formula, symmetry, system, functional, remark, result
B2 Ti1, "P6/mmm, no. 191", "H interstitial (H_i), most stable site, H next to 1 B and 3 Ti", r2SCAN, "rough, from a coarse k-mesh", V_rel 2.0 Å3
N dangling bond (backed by two Si) with added H near the interface of SiO2 on Si3N4, -, 0.4 Å into the amorphous Si3N4 from interface 1, r2SCAN, one site in one model; this method missed its lab check, "equilibrium N-H bond length, charge state 0 1.016 angstrom; harmonic N–H stretching wavenumber in charge state 0 3497 1/cm; anharmonically corrected N-H stretching frequency, q = 0 3352 1/cm; harmonic N–D stretching frequency, charge state 0 2555 1/cm; anharmonic N-deuterium stretching vibrational frequency in the 0 charge state 2478 1/cm"
Ru1 Si1, "Pm-3m, no. 221", "single Ru self-diffusion hop by the vacancy mechanism, 2.91 Å jump with fractional vector 1, 0, 0", LAK + a wind-force scattering model, the same calculation in r2SCAN missed its lab check; its sign is often wrong in transition metals, "electromigration wind-force coefficient K, Z*_wind × ρ, with j parallel to the jump vector (negative = force in the direction of electron flow) -419 uOhm cm"
bare TiN(100), -, "reaction MoF6 → MoF5* + F* at a full inhibitor layer of butylphosphonic acid (bound by BuPO3H2 → PC4H10O3* + ½ H2; 5.6 per nm²), 1.78 nm² cell, gas at 10 Pa", transition-state theory on optB88-vdW//r²SCAN+rVV10, "not checked against measurements; from a constrained structure, not a true saddle; its electronic state is in doubt; the adsorbed precursor is ionized, so this holds only at about one per cell; with estimated vibrations", "lg(k/s⁻¹) for the reaction starting from the adsorbed state, 400 °C -38.7"
otherwise H-passivated Ge(110) surface, -, "reaction SiH3* → SiH* + H2(g) (elimination from an adsorbed fragment; the group's H leaves with one of its own H atoms) at two bonded surface atoms (Ge-SiH3 and Ge-H), 1.36 nm² cell", rev-vdW-DF2//r²SCAN+rVV10, not checked against measurements, reaction energy including product desorption 1.60 eV; pre-desorption reaction energy (to adsorbed products) 1.55 eV; desorption energy E_des (gaseous product) 0.05 eV
uncovered (110) face of molybdenum, -, "surface Mo atom (bonded to 10 Mo, and to C of the adsorbate; 0.1 Å above the adsorbate-free surface's top heavy atom) beside intact adsorbed MeCHO, coverage 0.89 per nm²", r²SCAN ΔSCF on r²SCAN+rVV10 geometries, -, "Mo 3d5/2 core-level binding energy (CLBE, Fermi-level reference, aligned to one measured peak) 227.78 eV; Mo 3d5/2 core-level shift with respect to the substrate line -0.12 eV; ΔBE_initial(Mo 3d5/2) vs. substrate peak -0.01 eV; relaxation contribution to the Mo 3d5/2 chemical shift with respect to the substrate peak -0.11 eV"
gaseous VO(OH), -, name: hydroxooxovanadium, CCSD(T)//ωB97X-D3(BJ), not checked against measurements, first vertical ionization energy 8.49 eV; adiabatic ionisation potential (AIP) 7.93 eV; vertical electron affinity EA_v 1.14 eV; adiabatic electron affinity 1.33 eV; VDE (anion) 1.39 eV
CF3C(O)CC(O)CF2O(a) → CF3C(O)CC(O)CFO(a) + F(a) on the Cu(111) facet, -, -, RPBE//rev-vdW-DF2, not checked against measurements, ΔE_rxn (species adsorbed separately) -0.57 eV
electron-impact ion-pair formation from gas-phase RuCl(OH) yielding RuCl⁺ and OH⁻, -, -, PBE0-D3(BJ)//ωB97X-D3(BJ), not checked against measurements, minimum energy thermochemically required for the reaction at 0 K 10.31 eV
amorphous SiO2 surface bearing 4.1 OH groups per nm², -, "reaction Ru(C6H6)(chd) → Ru(C6H6)* + chd (Ru(C6H6)(chd) = (benzene)(1,3-cyclohexadiene)ruthenium) at a full inhibitor layer of (dimethylamino)trimethylsilane (bound by SiMe3(NMe2) + H* → SiC3H9* + C2H7N; 2.8 per nm²), 1.45 nm² cell, gas at 10 Pa", transition-state theory on ωB97M-V//r²SCAN+rVV10, "not checked against measurements; a higher saddle may lie on the way; a spectator ligand has slipped on or left its metal; from a constrained structure, not a true saddle; one patch of a glass that a learned potential made; the constraint may raise the top; the slab has a lower form; the true top may be higher; with estimated vibrations", "base-10 logarithm of the per-site net rate in s⁻¹ at 150 °C, assuming no competing reactions -44.1; base-10 logarithm of the per-site net rate in s⁻¹ at 250 °C, assuming no competing reactions -35.9; base-10 logarithm of the per-site net rate in s⁻¹ at 350 °C, assuming no competing reactions -30.3"
diamond cubic Si, "Fd-3m, no. 227", "complex of a substitutional Zn impurity and the H interstitial (Zn_Si–H_i), charge 0, spin 1/2, about C1 symmetry, nucleus: Si with 4 Si at 2.36 to 2.37 Å, 6.01 Å from the atom with the most spin", r²SCAN on HSE06 geometries, probably depends on the cell's size; the isotropic part lacks core polarization, isotropic part of the ²⁹Si hyperfine tensor -7.04 MHz; ²⁹Si dipolar hyperfine coupling T (A∥ = a_iso + 2T) -4.07 MHz
organosilicate glass (SiCOH) with CH3/Si = 2/3 (Si27C18O45H54 model), -, "one NO molecule, at one cell's lowest site, centred 2.6 Å from the nearest atom of the undisturbed glass, closest contact O to H 2.54 Å", r²SCAN+rVV10, not checked against measurements; the glass is a bond-switching model; the search can miss sites where the gas takes an electron or reacts, "solution energy (relative to the free gas, negative if bound) -0.26 eV; zero-point energy (ZPE) contribution to the energy of solution 0.03 eV"
gas-phase dissociation Hf(NMe2)2 → Hf(NMe2) + NMe2, -, -, B2GP-PLYP-D3(BJ)//ωB97X-D3(BJ), not checked against measurements, BDE(0 K) 4.02 eV
monoclinic HfO2, P21/c, "Sc on Hf's site, charge 0, spin 1/2, about C1 symmetry, nucleus: Sc with 7 O at 2.05 to 2.33 Å, part of the defect, 2.19 Å from the atom with the most spin", PBEsol on HSE06 geometries, "transition-metal guests' couplings missed their lab check; a lower, rearranged state exists", isotropic ⁴⁵Sc hyperfine coupling constant A_iso -8.13 MHz; b(⁴⁵Sc) (where A_∥ = a + 2b) -0.23 MHz
Al2 Li1 Rh1, "Fm-3m, no. 225", r2SCAN structure, r²SCAN + spin-orbit coupling + Boltzmann transport with a constant mean free path, not checked against measurements, "relative resistivity change in a transverse magnetic field (orbital effect, averaged over three axes, B times mean free path of 100 T nm) 0.32 %; relative resistivity change in a transverse magnetic field (orbital effect, averaged over three axes, B times mean free path of 1000 T nm) 14 %; longitudinal orbital magnetoresistance Δρ/ρ at Bℓ = 100 T nm, averaged over three axes 0.21 %; longitudinal orbital magnetoresistance Δρ/ρ at Bℓ = 1000 T nm, averaged over three axes 9.5 %"
"Cr-doped m-Hf0.5Zr0.5O2 (P21/c), 6.25 cat% Cr, with 1.56% compensating O vacancies", -, "stress-free, one quasi-random Hf15Zr15Cr2O63 cell", r²SCAN+rVV10, -, monoclinic angle β 99.3 °; volume per cation 34.50 Å3; net spin moment per supercell from a spin-parallel start 6 μ_B
H transfer from adsorbed CH3CH2CH3 to the Mo/Si-terminated tetragonal MoSi2(110) surface to give CH3CH2CH2* and H*, -, -, RPBE//rev-vdW-DF2, "the reactant is unbound in this method, so this means little", activation energy (E_a) relative to the adsorbed reactant state 1.23 eV
GaF3(01-12) at its sixfold site, -, "reaction Ga* + F* + CH4(g) → Ga(CH3)* + HF(g) at a top Ga atom (originally bonded to 6 F), 2.01 nm² cell", HSE06-D3(BJ)//r²SCAN+rVV10, not checked against measurements; a state may be metastable, reaction energy for uptake of the ligand 0.73 eV
amorphous InGaZnO4, -, "Zn atom (neighbours O at 1.92, 1.98, 1.99 and 2.03 Å; H at 1.71 Å; nearest metal Zn at 2.92 Å; 1.71 Å from the defect) at interstitial H (charge 0; as H on metal; nearest metals Zn at 1.7 Å, In at 2.2 Å, Ga at 2.7 Å, Ga at 3.1 Å and Ga at 3.2 Å)", HSE06 on r²SCAN geometries, a learned potential made the glass; the structure isn't a minimum in HSE06; this form is never the stable one in HSE06, s-orbital spin population in the atom's PAW sphere -0.016 electrons; α minus β p-electron population in the atom's PAW sphere 0.001 electrons; d spin density integrated over the atom's PAW sphere 0.091 electrons
amorphous Al2O3 surface bearing 7.2 OH groups per nm², -, "MoO2Cl2 adsorbed on a full inhibitor layer of acetylacetone (enol) (bound by Hacac + OH* → C5H7O2* + H2O; 3.6 per nm²), 1.11 nm² cell", transition-state theory on optB88-vdW//r²SCAN+rVV10, not checked against measurements; one patch of a glass that a learned potential made; the slab has a lower form; with estimated vibrations, base-10 logarithm of the rate constant for desorption of the intact molecule in s⁻¹ at 250 °C 12.7
C1 Ta2, "P-3m1, no. 164", "H interstitial (H_i), under 1 bar of H2, if no compound forms", PBEsol on rescaled r²SCAN geometries, "not checked against measurements; beyond the dilute limit, so only a formal value", "log₁₀ c_eq (dissolved H atoms per host atom, T = 100 °C) 2.7; log₁₀ c_eq (dissolved H atoms per host atom, T = 400 °C) -0.1; log₁₀ c_eq (dissolved H atoms per host atom, T = 800 °C) -1.4"
the gas-phase reaction Mo(N(CH3)2)4 + SiH3NHSiH3 → Mo(N(SiH3)2)(N(CH3)2)3 + HN(CH3)2, -, second reactant: a molecular model of an imide bridge; surface modeled: silicon nitride, transition-state theory with Eckart tunneling on PW6B95-D3(BJ)//ωB97X-D3(BJ), not checked against measurements, "log10 rate constant (cm3 molecule-1 s-1, 100 °C, high-P limit) -21.3; log10 rate constant (cm3 molecule-1 s-1, 200 °C, high-P limit) -20.2; log10 rate constant (cm3 molecule-1 s-1, 300 °C, high-P limit) -19.4; log10 rate constant (cm3 molecule-1 s-1, 400 °C, high-P limit) -18.8"
an isolated pair of neutral Ca and Os atoms, -, lowest electronic state found, scalar-relativistic r²SCAN, -, energy gap between the two lowest electronic configurations found at 0.3 Å 0.40 eV; energy gap between the two lowest electronic configurations found at 1.5 Å 0.95 eV; energy gap between the two lowest electronic configurations found at 1.6 Å 0.27 eV; energy gap between the two lowest electronic configurations found at 1.8 Å 0.63 eV; energy gap between the two lowest electronic configurations found at 2 Å 0.38 eV
gaseous AlMe(vinyl)⁻, -, anion of: methyl(vinyl)aluminium, ωB97M-V//ωB97X-D3(BJ), -, spin multiplicity of the ground state 1